First-principles data

compound, space group, system, functional, remark, result
Mn6MoW2, Fmmm, -, r2SCAN, doubtful, net magnetization 1.62 μ_B/atom
Ba2Cu2HfSe4S, Cm, -, PBEsol, -, G_Hill 27.41 GPa; Young's modulus (Voigt–Reuss–Hill average) 69.98 GPa; Γ-point frequency of the computational cell's topmost phonon branch 302.8 1/cm; mixing energy relative to Ba2Cu2HfS5 and Ba2Cu2HfSe5 in the C2/m structure 7.589 meV atom⁻¹; Poisson's ratio νH in the Hill approximation 0.277; polycrystalline longitudinal sound velocity 3.676 km/s
Ga4AlInN4SbP, #8, -, r2SCAN, -, V/N 15.2 Å³/atom
Cu2CdGeS4, I-42m, -, r2SCAN, -, me* 0.14 m0
CaRu2GeP, #107, -, MS-PBEl, -, V/N 17.0 Å³/atom
PdPt3Al8, #221, -, PET-OMAD-S (machine-learned potential), -, G_Hill 45.81 GPa; Young's modulus (Voigt–Reuss–Hill average) 123.0 GPa; Γ-point frequency of the computational cell's topmost phonon branch 331.6 1/cm; mixing energy relative to PdAl2 and PtAl2 in the Fm-3m structure 1.542 meV atom⁻¹; Poisson's ratio νH in the Hill approximation 0.343; polycrystalline longitudinal sound velocity 5.100 km/s
Mg5S4Te, #119, +1% biaxial strain in the (001) plane, LDA, -, strain-induced change in total energy 0.473 meV atom⁻¹; direction-averaged in-plane stress σip (positive for tension) 0.410 GPa
Ti3ZrC2As2, #156, on the lattice of Ti3TaC2As2, PBEsol, "doubtful: the average over energy may be far from the value at the Fermi level itself, and can even change the other way", N(E) within ~0.2 eV of EF 0.595 states/eV per atom
In3P2As, #115, -, AM05, doubtful: the gap is so narrow that the bands may be inverted, me* 0.02 m0
TaAu, Cmcm, -, EAM (force field), without LO-TO splitting, highest optical phonon frequency at Γ 121 1/cm
Sn3S5Se, Cm, -, HSE06+D3(BJ), without LO-TO splitting, highest optical phonon frequency at Γ 347 1/cm
CaNiC, #131, on the lattice of CaNiN, HSE06, -, N(E) within ~0.2 eV of EF 0.287 states/eV per atom; DOS spin polarization near EF 1.79 %; maximum site-projected spin moment 0.106 Bohr magnetons